Calculated properties

Crystal & Symmetry & Case & Method & Result \\
\hline
Al$_2$Ga$_3$Sb$_5$ & C2, No. 5 & - & r2SCAN+D4 & formation energy -0.2 eV/atom \\
kotulskite (PdTe) & P63/mmc & +1.2% uniaxial strain along [1-100] & HSE & lowest optical phonon at the zone centre (negative if imaginary) 72.90 cm⁻¹ \\